- amorphous InGaZnO4, reaction Ga-O + H2 → Ga-H + H-O of one molecule with one Ga-O bond, at one 1.89 Å bond picked for a low transition state, with the attacked Ga bonded to 5 O, and the leaving O to 2 Ga and 1 Zn at angles of 96° and 149° to the bond, before the molecule comes: r2SCAN+rVV10 (remark: a learned potential made the glass) Bader charge of the attacked Ga 1.93 e, Bader charge of the leaving O -1.28 e
- amorphous Ga2O3, reaction Ga-O + H2O → Ga-OH + H-O of one molecule with one Ga-O bond, at one 1.93 Å bond picked for a low transition state, with the attacked Ga bonded to 4 O, and the leaving O to 3 Ga at angles of 93° and 137° to the bond, in the product: r2SCAN+rVV10 (remark: a learned potential made the glass; other bonds change too; the molecule falls apart with no barrier) Bader charge of the attacked Ga 1.97 e, Bader charge of the leaving O -1.32 e, Bader charge of the molecule's O -1.32 e, Bader charge of the transferred H 0.66 e